Simulation summary

With SevenNet-0 (machine-learned potential), we obtain for Li2 O3 U1 (C2/m, No. 12) a lowest optical phonon at the zone centre (negative if imaginary) of 53.98 cm⁻¹.

With GGA-PBEsol, we obtain for Ta2In3 (P4/m) a lowest optical phonon at the zone centre (negative if imaginary) of 73.83 cm⁻¹.

Calculations on Rh2CoAs (I4/mmm) with HSE yield a lowest optical phonon at the zone centre (negative if imaginary) of 59.63 cm⁻¹.

With GGA-PBEsol, we obtain for Ca2LuNi7P3 (I-4m2) a lowest optical phonon at the zone centre (negative if imaginary) of 77.43 cm⁻¹.